Simulation summary

Ca2Ta2O7 in #227 | HSE | formation enthalpy -3.14 eV/atom
Sr16HfSn15O48 in #87 | HSE | formation enthalpy -2.34 eV/atom